Crystal & Symmetry & Method & E$_{form}$ [eV/atom] \\
\hline
InPd$_{6}$Ge & Fmmm, no. 69 & BEEF-vdW & -0.29 \\